DFT results

r2SCAN predicts that interstitial He in YB4 (space group P4/mbm) has a binding energy (BE) of one additional He atom of -2.43 eV, a V(host + one He atom) − V(host) of 3.6 Å³ and a change in the cell's net magnetic moment due to a single helium interstitial of 0.00 μ_B.
r2SCAN predicts that interstitial He in Sr3Sn5 (space group Cmcm) has a binding energy (BE) of one additional He atom of -1.03 eV, a V(host + one He atom) − V(host) of 12.0 Å³ and a change in the cell's net magnetic moment due to a single helium interstitial of 0.00 μ_B.
r2SCAN gives He in an interstitial position in cubic Ga<sub>2</sub>V<sub>3</sub>C (space group P4<sub>1</sub>32, cubic) a binding energy (BE) of one additional He atom of -4.61 eV, a V(host + one He atom) − V(host) of 8.2 Å³ and a change in the cell's net magnetic moment due to a single helium interstitial of 0.00 μ_B.
r2SCAN gives interstitial He in InZr4N3 (space group P63/mmc) (remark: in a cell of 48 atoms) a binding energy (BE) of one additional He atom of -2.93 eV and a V(host + one He atom) − V(host) of 5.2 Å³.
r2SCAN predicts that He in an interstitial position in orthorhombic MnSc<sub>3</sub>C<sub>4</sub> (space group Immm, orthorhombic) (remark: in a cell of 32 atoms) has a binding energy (BE) of one additional He atom of -2.09 eV and a V(host + one He atom) − V(host) of 3.9 Å³.
r2SCAN predicts that He in an interstitial position in hexagonal AlNb<sub>3</sub>C<sub>2</sub> (space group P6<sub>3</sub>/mmc, hexagonal) has a binding energy (BE) of one additional He atom of -3.56 eV, a V(host + one He atom) − V(host) of 7.2 Å³ and a change in the cell's net magnetic moment due to a single helium interstitial of 0.00 μ_B.
r2SCAN predicts that He in an interstitial position in orthorhombic Pd<sub>2</sub>Te (space group Pnma, orthorhombic) (remark: with one Pd atom pushed out of its site, with the framework broken) has a binding energy (BE) of one additional He atom of -1.18 eV.
r2SCAN gives He in an interstitial position in cubic Ru<sub>2</sub>Cd<sub>2</sub>O<sub>7</sub> (space group Fd-3m, cubic) a binding energy (BE) of one additional He atom of -1.13 eV, a V(host + one He atom) − V(host) of 2.8 Å³ and a change in the cell's net magnetic moment due to a single helium interstitial of 0.00 μ_B.